First-principles data

DFT-r2SCAN predicts that tetragonal TaVNi₂Al₂ (space group P4̄m2) has a ρ of 7.426 g cm⁻³, an average nearest-neighbor distance ⟨dNN⟩ of 2.439 Å, an a-axis length of 3.996 Å, a unit cell dimension c of 5.646 Å and a mean bond length between the Ni site and its 8 nearest neighbours of 2.447 Å.

HSE06+D3 gives ZrTi2S3H3Br3 (space group Cm) a ρ of 4.433 g cm⁻³, an average nearest-neighbor distance ⟨dNN⟩ of 2.216 Å, an a-axis length of 5.861 Å, a lattice parameter b of 10.15 Å, a unit cell dimension c of 6.902 Å and a β (conventional cell) of 106.4 degrees.

DFT-PBEsol gives Ir4NiPd3Si4 (space group I-42m) a ρ of 12.82 g cm⁻³, an average nearest-neighbor distance ⟨dNN⟩ of 2.350 Å, an a-axis length of 5.118 Å, a unit cell dimension c of 12.45 Å and an avg. 1NN shell distance (Ir site) of 2.305 Å.

DFT-r2SCAN gives trigonal Zr₂N (space group P3̄1m) a ρ of 6.793 g cm⁻³, an average nearest-neighbor distance ⟨dNN⟩ of 2.280 Å, an a-axis length of 5.654 Å, a unit cell dimension c of 5.204 Å and a mean bond length between the N site and its 6 nearest neighbours of 2.285 Å.

r2SCAN+D3(BJ) gives Bi4S4I3Cl (space group P3m1) a ρ of 5.949 g cm⁻³, an average nearest-neighbor distance ⟨dNN⟩ of 2.871 Å, an a-axis length of 8.212 Å, a unit cell dimension c of 6.597 Å, an average distance d_avg from Cl to the 3 nearest atoms of 2.926 Å and an average distance d_avg from I to the 3 nearest atoms of 3.224 Å.

DFT-r2SCAN predicts that tetragonal TiRhCuSi₂ (space group I4̄m2) has a ρ of 6.439 g cm⁻³, an average nearest-neighbor distance ⟨dNN⟩ of 2.407 Å, an a-axis length of 3.653 Å, a unit cell dimension c of 10.46 Å and a mean bond length between the Ti site and its 16 nearest neighbours of 3.003 Å.

DFT-r2SCAN predicts that tetragonal NbCu₂Al (space group P4mm) has a ρ of 7.373 g cm⁻³, an average nearest-neighbor distance ⟨dNN⟩ of 2.567 Å, an a-axis length of 2.824 Å, a unit cell dimension c of 6.975 Å and a mean bond length between the Nb site and its 12 nearest neighbours of 2.808 Å.

DFT-r2SCAN predicts that orthorhombic Al₅P₄Sb (space group Imm2) has a ρ of 2.862 g cm⁻³, an average nearest-neighbor distance ⟨dNN⟩ of 2.399 Å, an a-axis length of 3.968 Å, a lattice parameter b of 19.87 Å, a unit cell dimension c of 5.601 Å and a mean bond length between the Al site and its 4 nearest neighbours of 2.434 Å.

DFT-r2SCAN predicts that tetragonal ScBiV₂O₈ (space group I4̄m2) has a ρ of 5.116 g cm⁻³, an average nearest-neighbor distance ⟨dNN⟩ of 1.808 Å, an a-axis length of 7.077 Å, a unit cell dimension c of 6.272 Å, an average distance d_avg from Bi to the 8 nearest atoms of 2.405 Å and an average distance d_avg from Sc to the 8 nearest atoms of 2.293 Å.

DFT-r2SCAN gives orthorhombic SrCaMg₄Al₂Sn₂ (space group Amm2) a ρ of 3.301 g cm⁻³, an average nearest-neighbor distance ⟨dNN⟩ of 2.906 Å, an a-axis length of 6.492 Å, a lattice parameter b of 6.498 Å, a unit cell dimension c of 12.31 Å and a mean bond length between the Al site and its 5 nearest neighbours of 2.812 Å.

DFT-r2SCAN predicts that L12 ZrPt₃ (biaxial ε∥ = -1.5%, (001) plane) has a ρ of 17.54 g cm⁻³, an average nearest-neighbor distance ⟨dNN⟩ of 2.801 Å, a d_min(Pt–first shell) of 2.801 Å, a d_max from Pt to its first coordination shell of 2.844 Å and a perpendicular strain ε⊥ along the (001) normal of 1.470 %.

DFT-PBEsol predicts that rhombohedral Pb₄Zn₂SnTe₇ (space group R3m) has a ρ of 7.857 g cm⁻³, an average nearest-neighbor distance ⟨dNN⟩ of 3.053 Å, an a-axis length of 4.363 Å, a unit cell dimension c of 75.81 Å and a mean bond length between the Zn site and its 6 nearest neighbours of 2.915 Å.